Simulation summary

Pnma Ca2Ge(011) on I41/amd TiO2(101) | r2SCAN+rVV10 | work per unit area to separate the interface into two free surfaces 1.86 J m-2 | shortest nearest-neighbor distance across the interface 2.17 angstrom | interfacial dipole -3.11 eV
P63/mmc Ti(10-11) on F-43m ZnSe(110) | r2SCAN+rVV10 (remark: this method failed a lab check: work of separation) | work per unit area to separate the interface into two free surfaces 2.37 J m-2